DFT results

compound	space group	system	theory	Ca–neighbour distance averaged over the 7 closest atoms [Å]
SrCaAgMg	P-1	2 + 2 superlattice	r²SCAN	3.425